Crystal & Space group & Case & Theory & Result \\
\hline
B3 AlSb & - & H$_\text{i}$ defect & r2SCAN+rVV10 & H binding energy (one added atom) -1.52 eV; volume occupied by a single inserted H atom -2.7 Å3; total magnetic moment of the cell with one extra H atom relative to the pristine cell 0.00 μB \\
Rb$_{2}$HfO$_{2}$(O$_{2}$) & C2/c, no. 15 & - & HSE & theoretical electronic band gap 5.4 eV \\
CuReO4 & Pnma & (110) surface & r2SCAN+U+rVV10 & surface energy per unit area 0.4 J/m2 \\
Th3ZrO8 & Pm-3m & - & HSE & theoretical electronic band gap 5.1 eV \\
W$_{2}$N$_{3}$ & P6$_{3}$/mcm, no. 193 & (11-22) surface plane & r²SCAN & work function 4.7 eV \\
Ta2WMo2O14 & P-1 & (001) surface & band alignment in G0W0 (on r2SCAN's bands) & G0W0 ionization potential 9.76 eV; depth of the G0W0 conduction band minimum below the vacuum level at the most stable surface 6.12 eV \\
Cs$_{11}$La$_{13}$N$_{2}$Se$_{6}$S$_{17}$ & Pm, no. 6 & - & r²SCAN & density ρ 4.53 g cm⁻³; ΔE vs. competing phases 41 meV per atom; atomisation energy per atom 4.80 eV/atom \\
La$_{2}$HfO$_{5}$ & Pnma, no. 62 & Vac$_\text{O}$ defect & the study of a defect (r2SCAN, against HSE06's band edges) & formation energy of V_O at midgap in the O-poor limit -1.69 eV \\